First-principles data

RPBE on r²SCAN geometries predicts that a platinum atom occupying an iridium lattice site in iridium dioxide (IrO$_2$) (P4$_2$/mnm) (remark: not checked against measurements) has a Pt impurity formation energy, referenced to bulk Pt and bulk Ir of 1.07 eV.
PBEsol on rescaled r²SCAN geometries predicts that B trapped at a vacancy of V in VC (Fm-3m) (B next to 4 C, host C displaced off the lattice sites, including the vacancy's formation, B taken from α-rhombohedral B, removed V referred to the pure element) (remark: not checked against measurements; run without spin, though r2SCAN would give the crystal moments) has an E$_{sol}$ (no ZPE) of 3.36 eV.
RPBE on r²SCAN geometries gives an iridium interstitial in titanium monocarbide (TiC) (Fm$\bar{3}$m) (remark: not checked against measurements; it pushes an atom of C off its site) a solution energy of Ir relative to bulk Ir of 7.30 eV.
r²SCAN predicts that an osmium interstitial in hafnium diboride (HfB$_2$) (P6/mmm) (remark: not checked against measurements; may not be converged with the cell's size; it pushes an atom of B off its site) has a solution energy of Os relative to bulk Os of 10.26 eV.
optB86b-vdW on r²SCAN geometries gives a scandium atom occupying a nickel lattice site in dinickel silicide (Ni$_2$Si) (Pnma) (the lowest of the inequivalent sites) (remark: not checked against measurements) a Sc impurity formation energy, referenced to bulk Sc and bulk Ni of 0.33 eV.
optB86b-vdW on r²SCAN geometries gives a beryllium atom occupying a silicon lattice site in nickel disilicide (NiSi$_2$) (Fm$\bar{3}$m) (remark: not checked against measurements) a Be impurity formation energy, referenced to bulk Be and bulk Si of -0.52 eV.
r²SCAN+rVV10 on r²SCAN geometries predicts that a-SiOC with 9% C and no H, with a single Ag interstitial (charge 0, mean over cells' lowest sites) (remark: not checked against measurements; the glass is a bond-switching model) has a solution energy referenced to bulk Ag of 2.52 eV and a solution energy with a gas-phase Ag atom as reference of -0.65 eV.
PBEsol on r²SCAN geometries predicts that a potassium atom occupying an osmium lattice site in AlOs (Pm$\bar{3}$m) (rich limits set by the pure elements or spontaneous vacancies, ignoring other compounds) (remark: not checked against measurements) has a K impurity formation energy in the Os-rich limit, referenced to bulk K of 5.20 eV and a K impurity formation energy in the Al-rich limit, referenced to bulk K of 4.49 eV.
r²SCAN+rVV10 on rescaled r²SCAN geometries predicts that the bound Br–vacancy pair, with the vacancy on the N site, in tantalum mononitride (TaN) (P$\bar{6}$2m) (Br next to 5 Ta and 6 N, including the vacancy's formation, Br taken from HBr with release of H2, removed N referred to the pure element) (remark: not checked against measurements) has an E$_{sol}$ (no ZPE) of 9.73 eV and a dissolution energy with r2SCAN zero-point correction of 9.76 eV.
RPBE on r²SCAN geometries predicts that interstitial In in amorphous Cu$_{50}$Zr$_{50}$ (relaxed from the largest voids, mean over sites) (remark: not checked against measurements; a learned potential made the glass) has a solution energy referenced to bulk In of 0.32 eV.
RPBE on r²SCAN geometries gives a gold atom occupying a hafnium lattice site in hafnium monocarbide (HfC) (Fm$\bar{3}$m) (rich limits set by the pure elements or spontaneous vacancies, ignoring other compounds) (remark: not checked against measurements) an Au impurity formation energy in the Hf-rich limit, referenced to bulk Au of 6.18 eV and an Au impurity formation energy in the C-rich limit, referenced to bulk Au of 5.06 eV.
PBEsol on r²SCAN geometries predicts that interstitial Sb in amorphous Ru$_{46}$W$_{28}$N$_{26}$ (relaxed from the largest voids, mean over sites) (remark: not checked against measurements; a learned potential made the glass; an estimate, as the glass settled further at some sites) has a solution energy referenced to bulk Sb of 0.59 eV.
r²SCAN gives a substitutional hafnium impurity in titanium (Ti) (P6$_3$/mmc) (remark: not checked against measurements) a solution energy of Hf relative to bulk Hf of 0.16 eV.
DD-PBE0 on r²SCAN geometries predicts that an extra Ni atom in organosilicate glass (SiCOH) with one methyl group to each Si (charge +1, Fermi level at mid-gap, mean over cells' lowest sites) (remark: not checked against measurements; the glass is a bond-switching model) has a solution energy with a gas-phase Ni atom as reference of -1.68 eV.
PBEsol on r²SCAN geometries gives interstitial Mg in amorphous HfO$_2$ (charge +2, Fermi level at mid-gap, mean over cells' lowest sites) (remark: not checked against measurements; a learned potential made the glass; the glass settled further in some cells) a solution energy referenced to bulk Mg of -2.68 eV and a solution energy with a gas-phase Mg atom as reference of -4.39 eV.